DFT results

Compound	Space group	Case	Method	Result
ScAu₂In	Fm3̄m	(100)-oriented surface, top layer 2 Au, then ScIn and, on the other side, top layer ScIn, then 2 Au	r2SCAN meta-GGA	mean surface energy 1.31 J/m²; mean tensile surface stress averaged over directions 1.4 N/m
Sc₅Co₄Ni	P4/mmm	(100)-oriented surface, top layer Co₂Ni (out of Co₄Ni), then 5 Sc and, on the other side, top layer 2 Co (out of Co₄Ni), then 5 Sc	r2SCAN meta-GGA	mean surface energy 2.04 J/m²; mean tensile surface stress averaged over directions 0.4 N/m
La₃Au₃Sb₄	I4̄3d	(110)-oriented surface, top layer 2 Sb, then LaAu and, on the other side, top layer LaAu, then Sb	r2SCAN+rVV10	mean surface energy 1.19 J/m²; mean tensile surface stress averaged over directions 1.2 N/m
Bi₃AsS₆	P2₁/m	(001)-oriented surface, top layer S, then Bi and, on the other side, top layer S, then Bi and S	r2SCAN+rVV10	mean surface energy 0.32 J/m²; mean tensile surface stress averaged over directions 0.3 N/m
Ni₇Si₈	P2/m	(001)-oriented surface, top layer Si, then Ni, Ni, Si, Si and 2 Ni and, on the other side, top layer Si, then Ni	r2SCAN meta-GGA	mean surface energy 1.57 J/m²; mean tensile surface stress averaged over directions -1.1 N/m
BaIrSn₃	I4mm	(101)-oriented surface, top layer half a layer of Ba, then Sn and Ir and, on the other side, top layer half a layer of Ba, then Sn and Sn	r2SCAN meta-GGA	mean surface energy 0.82 J/m²; mean tensile surface stress averaged over directions 1.1 N/m
Y₂CoB₁₀	Pbam	(010)-oriented surface, top layer Y, then 2 B and, on the other side, top layer B, then B and B	r2SCAN meta-GGA	mean surface energy 2.66 J/m²; mean tensile surface stress averaged over directions 0.4 N/m
anti-Th3P4-type Y₄Sb₃	-	(100)-oriented surface, top layer Sb, then 2 Y and, on the other side, top layer 2 Y, then 2 Sb	r2SCAN+rVV10	mean surface energy 1.08 J/m²; mean tensile surface stress averaged over directions 0.6 N/m
Zn₂Si₂As₃P	C2	(111̄)-oriented surface, top layer ZnSiAsP, then ZnAs and, on the other side, top layer SiAs, then ZnAs	r2SCAN meta-GGA	mean surface energy 0.81 J/m²; empty surface states below conduction bottom 0.71 eV; mean tensile surface stress averaged over directions 0.8 N/m
SbTeSe	C2/m	(001)-oriented surface, top layer Sb, then Se and, on the other side, top layer Te, then Te	r2SCAN+rVV10	mean surface energy 0.46 J/m²; mean tensile surface stress averaged over directions 0.1 N/m
NbNi3	Pmmn	(010) surface, ending in NbNi over 2 Ni and, on the other side, ending in 2 Ni over NbNi	r2SCAN meta-GGA	mean surface energy 2.80 J/m²; mean tensile surface stress averaged over directions 2.1 N/m
C15 YNi₂	-	(111)-oriented surface, top layer Ni, then Y and, on the other side, top layer Y, then 3 Ni	r2SCAN meta-GGA	mean surface energy 1.71 J/m²; mean tensile surface stress averaged over directions 3.4 N/m